Simulation summary

SCAN run on SnGeSSe (P21/m) finished: computed smallest direct gap = 1.135 eV
GW (G0W0@HSE06) run on tetragonal Ba₂ZrGeO₆ (P4/mmm) finished: computed smallest direct gap = 5.839 eV, median energy of the optical transitions = 11.82 eV
HSE06 run on PbCdSe2 (Pmmn) finished: computed smallest direct gap = 1.442 eV
DD-r2SCANH run on triclinic C₆H₁₂N₂PdS₄ (P1̄), pressure: 3 GPa finished: computed smallest direct gap = 4.283 eV
BEEF-vdW run on orthorhombic scandium sesquiselenide (Fddd) finished: computed smallest direct gap = 0.784 eV [measured: band gap = 2.13 eV]
HSE12s run on monoclinic K₃Tl₃H₄F₂ (C2), in the Cs₃K₃H₄F₂ lattice finished: computed smallest direct gap = 1.106 eV
HSE06+D3 run on triclinic C₆H₆N₄O₂ (P1̄) finished: computed smallest direct gap = 4.039 eV
DD-PBE0+SOC run on RbK2Cu3Sb2 (R-3m), on the lattice of RbK2Cu3As2 finished: computed smallest direct gap = 1.670 eV
DD-RSH-CAM run on cubic Rb₂LiSbF₆ (Fm3̄m) finished: computed smallest direct gap = 8.231 eV
HSE06 run on orthorhombic YAuSnS₃ (Cmcm), under biaxial strain of -0.75% in the (001) plane finished: computed smallest direct gap = 1.440 eV
DD-r2SCANH run on C7H6N4O (P-1) finished: computed smallest direct gap = 4.619 eV
HSE06+D3(BJ) run on Au2GeSe3 (Cmc21), +0.75% biaxial strain in the (100) plane finished: computed smallest direct gap = 1.912 eV
evGW0@r2SCAN run on CaNa2I4 (C2/m) finished: computed smallest direct gap = 6.222 eV
LDA run on triclinic C₁₄H₁₂N₂O₄ (P1̄) finished: computed smallest direct gap = 2.804 eV
HSE06+D3 run on Se2S (P1), -2.4% biaxial strain in the (001) plane finished: computed smallest direct gap = 2.392 eV, hole mass (harmonic mean over directions) = 1.339 m_e, energy relative to the unstrained cell = 1.570 meV/atom, mean in-plane stress, positive in tension = -0.256 GPa
B3LYP run on C2H7N3O2 (P-1), -2.4% biaxial strain in the (010) plane finished: computed smallest direct gap = 5.457 eV
rev-vdW-DF2 run on trigonal HfPt₂S₆ (P3̄1m) finished: computed smallest direct gap = 1.101 eV
HSE06 run on tetragonal barium titanium oxide finished: computed smallest direct gap = 3.770 eV [measured: smallest direct gap = 3.13 eV (tetragonal, single crystal, 298 K, from k^2 extrapolation, optical absorption edge)]
PBE0@PBE run on Mg2GeSiO6 (Cc), +1.2% uniaxial strain along [001] finished: computed smallest direct gap = 6.220 eV
HSEsol run on monoclinic Ge₃As₂Sb (C2/m), under biaxial strain of +1.5% in the (001) plane finished: computed smallest direct gap = 0.634 eV
TPSSh run on Ba2MgZnAs4 (I-4m2) finished: computed smallest direct gap = 0.485 eV
HSE06+D3(BJ) run on C28H20N2O2S2 (P21/c), at 2 GPa finished: computed smallest direct gap = 1.874 eV
vdW-DF2 run on orthorhombic potassium niobium oxide, pressure: 2.5 GPa finished: computed smallest direct gap = 2.678 eV
vdW-DF-cx run on orthorhombic tin monotelluride (Pnma) finished: computed smallest direct gap = 0.548 eV [measured: SnTe (NaCl type, Fm-3m): band gap = 0.18 eV (at L)]
HISS run on cubic sodium tantalum oxide (Pm3̄m), in the NaUO₃ lattice finished: computed smallest direct gap = 4.456 eV [measured: unstrained NaTaO3 (perovskite, Pnma): band gap = 4.0 eV (approximate)]
HSE06 run on monoclinic CaOF (C2/m), under biaxial strain of +3.6% in the (001) plane finished: computed smallest direct gap = 6.156 eV, mean in-plane stress, positive in tension = 4.502 GPa
LDA run on C6H16ClIN2Zn (C2/c), at 1 GPa finished: computed smallest direct gap = 4.577 eV
HSE06 run on orthorhombic PbGeSi₃ (Imm2) finished: computed smallest direct gap = 0.891 eV
HSE06+D3 run on monoclinic C₇H₅P (Pc), [010] axis strained uniaxially by +0.5% (remark: doubtful: the cell may not be fully relaxed) finished: computed smallest direct gap = 4.169 eV, hole mass (harmonic mean over directions) = 2.744 m_e, energy relative to the unstrained cell = -0.066 meV/atom, uniaxial stress, positive in tension = -0.016 GPa
LDA run on monoclinic Ga₂Al₄P₅As (Cm), +3% (001) biaxial strain, out-of-plane dimension fixed finished: computed smallest direct gap = 1.637 eV
GW (G0W0@PBEsol) run on monoclinic Hf₂PtS₂Se₄ (Cm) finished: computed smallest direct gap = 1.589 eV
vdW-DF2 run on C2H3As (Cmc21) finished: computed smallest direct gap = 2.756 eV